Computed values

Within HISS, a Si dangling bond with three O back-bonds near the nitrided SiO2/Si0.75Ge0.25(110) interface, with the Si0.75Ge0.25 strained to Si (6.1 Å into the amorphous SiO2 from interface 1, total charge +1, reaction: Si-H + H on an anion → bare Si + H2) (remark: one path at one site in one model; the same calculation in HSE06 missed its lab check) is found to have an energy of the reaction's starting state measured from an isolated uncharged dangling bond, H2 in vacuum and a hole at the Si0.75Ge0.25 valence-band top of -0.96 eV, a transition state (TS) energy with the zero set at the non-interacting neutral dangling bond, gas-phase H2 and Si0.75Ge0.25 valence-band-edge hole of -0.34 eV and a relative energy of the final state (zero = isolated neutral dangling bond + H2 gas + hole at E_V of Si0.75Ge0.25) of -0.54 eV.